Formula  Space group  System  Method  Mean distance from Ag to its 8 nearest neighbours [Å]
Zr8Rh2CuAg  #51  (2+2) SL  r²SCAN  2.908